Calculated properties

bare Al(111), O atom (in CO; bonded to C) of the adsorbed product of the step Mo(CO)6 → Mo(CO)5* + CO*, coverage 0.91 per nm² / r2SCAN ΔSCF on r2SCAN+rVV10 geometries (remark: its lab check passed, but had no case like this; the product may have lower forms) / Fermi-referenced O 1s XPS binding energy calibrated to a single measured peak: 532.68 eV
(101)-oriented α-cristobalite SiO2 with a single-silanol surface concentration of 4.9 × 10¹⁴ cm⁻², O atom (in C2H7HfO3Zn; bonded to H and Hf; accepting an H bond from O) of the adsorbed product of the step Hf-O-H* + ZnEt2 → Hf-O-ZnEt* + C2H6 (earlier: HfCl4 binds at O-H and loses Cl as HCl, then H2O replaces the grafted group's Cl with OH, releasing HCl (three times)), surface concentration Γ = 0.61 nm⁻² / PBEsol ΔSCF on r2SCAN+rVV10 geometries (remark: its lab check passed, but had no case like this; the product may have lower forms) / O 1s XPS peak position on a binding-energy scale zeroed at the adsorbate-free surface's vacuum level and calibrated with one measured line: 537.75 eV / O 1s core-level shift with respect to the substrate line: -0.19 eV
m-HfO2(001) on a-SiO2, mean line of the regular O atoms inside the amorphous SiO2 in a stack / HSE06 ΔSCF (remark: one small model of the interface; includes this model's interface dipole) / core-level O 1s binding energy (from the valence band maximum of monoclinic HfO2, calibrated to one measured line): 529.23 eV
β-Si3N4(0001) with 6.0 NH2 and 6.0 NH per nm², O atom (bonded to C and Hf; accepting an H bond from N; one of 4 alike) of intact adsorbed Hf(OiPr)4, coverage 0.67 per nm² / r2SCAN ΔSCF on r2SCAN+rVV10 geometries (remark: its lab check passed, but had no case like this) / O 1s XPS peak position on a binding-energy scale zeroed at the adsorbate-free surface's vacuum level and calibrated with one measured line: 534.94 eV
clean amorphous Al2O3, surface O atom (bonded to 2 Al, and to Al of the adsorbate; 0.1 Å above the adsorbate-free surface's top heavy atom; one of 2 alike) beside reacted AlMe2Cl (split into C2H6Al (on Al and O) and Cl (on Al)), surface concentration Γ = 0.90 nm⁻² / PBEsol ΔSCF on r2SCAN+rVV10 geometries (remark: its lab check passed, but had no case like this; one small patch, and a learned potential made the glass; other products may be lower) / O 1s XPS peak position on a binding-energy scale zeroed at the adsorbate-free surface's vacuum level and calibrated with one measured line: 537.32 eV / O 1s core-level shift with respect to the substrate line: 0.43 eV
clean Rh(111) surface, O atom (bonded to H and C, and to Rh of the surface) of intact adsorbed EtOH, surface concentration Γ = 1.01 nm⁻² / r2SCAN ΔSCF on r2SCAN+rVV10 geometries / Fermi-referenced O 1s XPS binding energy calibrated to a single measured peak: 532.75 eV
bare monoclinic HfO2(-111), surface O atom (bonded to 3 Hf, and to Hf of the adsorbate; 0.2 Å below the adsorbate-free surface's top heavy atom) beside the adsorbed product of the step HfCl4 → HfCl3* + Cl*, coverage 0.76 per nm² / HSE06 ΔSCF on r2SCAN+rVV10 geometries (remark: its lab check passed, but had no case like this; the product may have lower forms) / O 1s XPS peak position on a binding-energy scale zeroed at the adsorbate-free surface's vacuum level and calibrated with one measured line: 536.00 eV / O 1s core-level shift with respect to the substrate line: 0.52 eV
clean Mo(110) surface, O atom (in OH; bonded to H, and to 3 Mo of the surface) of reacted H2O (split into OH (on Mo) and H (on Mo)), surface concentration Γ = 0.89 nm⁻² / PBEsol ΔSCF on r2SCAN+rVV10 geometries (remark: other products may be lower) / Fermi-referenced O 1s XPS binding energy calibrated to a single measured peak: 532.51 eV
bare monoclinic ZrO2(-111), surface O atom (bonded to H and 2 Zr; 0.1 Å above the adsorbate-free surface's top heavy atom) beside reacted H2S (split into SH (on Zr) and H (on O)), coverage 0.75 per nm² / PBEsol ΔSCF on r2SCAN+rVV10 geometries (remark: its lab check passed, but had no case like this; other products may be lower) / O 1s XPS peak position on a binding-energy scale zeroed at the adsorbate-free surface's vacuum level and calibrated with one measured line: 536.69 eV / O 1s core-level shift with respect to the substrate line: 1.35 eV
F-terminated rutile TiO2(110) (terminal F: 5.2 nm⁻², bridging F: 5.2 nm⁻²) / HSE06 ΔSCF on r2SCAN+rVV10 geometries (remark: its lab check passed, but had no case like this; one of several forms of this termination; the surface is metastable, as it has a lower form) / O 1s core-level binding energy of an interior atom about 5 Å below the surface (relative to vacuum, calibrated against one experimental peak): 537.23 eV
pristine MgO(100), O atom (bonded to C; O-C 1.15 Å) of intact adsorbed W(CO)6, surface concentration Γ = 0.71 nm⁻² / HSE06 ΔSCF on r2SCAN+rVV10 geometries (remark: its lab check passed, but had no case like this) / O 1s XPS peak position on a binding-energy scale zeroed at the adsorbate-free surface's vacuum level and calibrated with one measured line: 537.17 eV / O 1s core-level shift with respect to the substrate line: 3.48 eV
a-SiO2/(010) β-Ga2O3 heterostructure, mean line of the regular O atoms inside the amorphous SiO2 in a stack / PBEsol ΔSCF on HSE06 geometries (remark: one small model of the interface; includes this model's interface dipole) / core-level O 1s binding energy (from the valence band maximum of β-Ga2O3, calibrated to one measured line): 530.07 eV
hydroxylated w-ZnO(0001) with a bridging OH coverage of 5.6 nm⁻², surface O atom (bonded to H and Zn, and to In of the adsorbate; donating an H bond to O; 0.6 Å above the adsorbate-free surface's top heavy atom; one of 2 alike) beside reacted InMe3 (split into C2H6In (on O) and CH3 (on Zn)), surface concentration Γ = 0.92 nm⁻² / r2SCAN ΔSCF on r2SCAN+rVV10 geometries (remark: its lab check passed, but had no case like this; the slab has an unscreened polarization field; the slab's own field lowers the top's lines by roughly 0.2 eV against the substrate's; other products may be lower) / O 1s XPS peak position on a binding-energy scale zeroed at the adsorbate-free surface's vacuum level and calibrated with one measured line: 534.25 eV / O 1s core-level shift with respect to the substrate line: 0.97 eV / O 1s core-level shift excluding final-state screening, relative to the same line of the substrate: -0.09 eV
gaseous 1-methoxy-2-methyl-2-propanol (Hmmp), O atom (bonded to 2 C), free molecule / r2SCAN ΔSCF on r2SCAN+rVV10 geometries / O 1s binding energy (referenced to the vacuum level, calibrated to one measured line): 538.57 eV / O 1s binding energy shift relative to O bonded to 2 H in gas-phase H2O: -1.33 eV / initial-state component of the O 1s binding energy shift with respect to O coordinated by 2 H atoms in gaseous H2O: 0.30 eV / core-hole screening part of the O 1s CLS relative to O coordinated to 2 H in an isolated H2O molecule: -1.63 eV
clean Ru(0001) surface, O atom (in C5O5W; bonded to C, and to Ru of the surface; O-C 1.25 Å, O-surface Ru 2.16 Å) of reacted W(CO)6 (split into C5O5W (on Ru) and CO (on Ru)), surface concentration Γ = 0.99 nm⁻² / PBEsol ΔSCF on r2SCAN+rVV10 geometries (remark: its lab check passed, but had no case like this; other products may be lower) / Fermi-referenced O 1s XPS binding energy calibrated to a single measured peak: 530.77 eV
O-terminated TiN(111) (1 ML of O on the sites of the next N layer, with H on one third of the O atoms), O atom (bonded to C and Hf; accepting an H bond from O; one of 4 alike) of intact adsorbed Hf(OMe)4, surface concentration Γ = 1.08 nm⁻² / r2SCAN ΔSCF on r2SCAN+rVV10 geometries (remark: its lab check passed, but had no case like this; an idealized termination; the hole is probably overscreened in this small cell) / Fermi-referenced O 1s XPS binding energy calibrated to a single measured peak: 532.74 eV
clean amorphous InGaZnO4, O atom (bonded to H and C, and to Zn of the surface; donating an H bond to O) of intact adsorbed MeOH, surface concentration Γ = 0.86 nm⁻² / r2SCAN ΔSCF on r2SCAN+rVV10 geometries (remark: its lab check passed, but had no case like this; one small patch, and a learned potential made the glass) / O 1s XPS peak position on a binding-energy scale zeroed at the adsorbate-free surface's vacuum level and calibrated with one measured line: 539.08 eV / O 1s core-level shift with respect to the substrate line: 3.05 eV / O 1s core-level shift excluding final-state screening, relative to the same line of the substrate: 1.56 eV / core-hole screening contribution to the O 1s BE shift relative to the substrate signal: 1.49 eV
β-Ga2O3 (010) surface without adsorbates, surface O atom (bonded to H and 2 Ga; donating an H bond to O; 0.2 Å below the adsorbate-free surface's top heavy atom) beside reacted hexafluoroacetylacetone (enol) (split into C5HF6O2 (on Ga and O) and H (on O)), surface concentration Γ = 0.73 nm⁻² / r2SCAN ΔSCF on r2SCAN+rVV10 geometries (remark: its lab check passed, but had no case like this; the surface is metastable, as it has a lower form; other products may be lower) / O 1s XPS peak position on a binding-energy scale zeroed at the adsorbate-free surface's vacuum level and calibrated with one measured line: 537.74 eV / O 1s core-level shift with respect to the substrate line: 1.40 eV / O 1s core-level shift excluding final-state screening, relative to the same line of the substrate: 0.71 eV / core-hole screening contribution to the O 1s BE shift relative to the substrate signal: 0.69 eV
clean Co(0001) surface, O atom (in C5MoO5; bonded to C, and to Co of the surface; one of 2 alike) of reacted Mo(CO)6 (split into C5MoO5 (on Co) and CO (on Co)), surface concentration Γ = 1.19 nm⁻² / PBEsol ΔSCF on r2SCAN+rVV10 geometries (remark: its lab check passed, but had no case like this; other products may be lower) / Fermi-referenced O 1s XPS binding energy calibrated to a single measured peak: 531.13 eV
bare NiSi (010) substrate (Pnma axes, b < a, c), O atom (bonded to C; O-C 1.14 Å; one of 2 alike) of intact adsorbed Co(CO)3(NO), surface concentration Γ = 0.89 nm⁻² / r2SCAN ΔSCF on r2SCAN+rVV10 geometries (remark: its lab check passed, but had no case like this; the thin slab distorts; the surface is metastable, as it has a lower form; partly dissociated, with a bond stretched by over 18%; a bond of the surface opens) / Fermi-referenced O 1s XPS binding energy calibrated to a single measured peak: 532.72 eV